Q: What does r²SCAN give for a near-interfacial (V_O + 2 H) defect in the a-Al2O3/bixbyite In2O3(001) heterostructure (1.2 Å into the amorphous Al2O3 from interface 1) (remark: one site in one model; a lower structure may be missing; the passivant doesn't stay bonded at the defect; includes a wider rearrangement of the stack; its depth differs with its charge; not checked against measurements)?
A: The binding energy (positive if bound) relative to 2 separate atoms of interstitial H 4.9 Å into the amorphous Al2O3 (Fermi level at the VBM of bixbyite In2O3) is 0.05 eV, the binding energy (positive if bound) relative to 2 separate atoms of interstitial H 4.9 Å into the amorphous Al2O3 (Fermi level at mid-gap of bixbyite In2O3) is 0.05 eV and the binding energy (positive if bound) relative to 2 separate atoms of interstitial H 4.9 Å into the amorphous Al2O3 (Fermi level at the CBM of bixbyite In2O3) is 0.05 eV.